hydroxylated wurtzite ZnO(0001), with 5.6 bridging OH per nm², surface Zn atom (bonded to 3 O, and to O of the adsorbate; 1.3 Å below the adsorbate-free surface's top heavy atom; one of 2 alike) beside the adsorbed product of the step OH* + H2O2 → OOH* + H2O, coverage 0.92 per nm² | HSE06 ΔSCF on r2SCAN+rVV10 geometries (remark: the slab has an unscreened polarization field; the slab's own field lowers the top's lines by roughly 0.2 eV against the substrate's; its calibration, in a metal, may not carry over; the product may have lower forms) | core-level Zn 2p3/2 binding energy (from the vacuum level of the adsorbate-free surface, calibrated to one measured line) 1024.22 eV